| Formula | Symmetry | System | Method | Remark | Result |
|---|---|---|---|---|---|
| gold (Au) | #225 | free-standing (110) nanofilm (thickness 0.73 nm), 5 atomic layers, 300 K, current along [1-10] | PBEsol on rescaled r2SCAN geometries | not checked against measurements | width-normalised Sharvin conductance GSh/W 9.22 G₀/nm; ballistic conductance per unit cross-sectional area 0.990 ×10¹⁵ S/m²; ballistic conductance per unit area relative to bulk 1.08; (σ/τ)/(σ/τ)_bulk at equal constant τ 1.03 |
| HfF3-OSi(OH)3 dissolved in water | - | before any attack on the bond shown by the dash | B3LYP-D4/C-PCM | - | Hf–O distance to the leaving group 1.948 Å |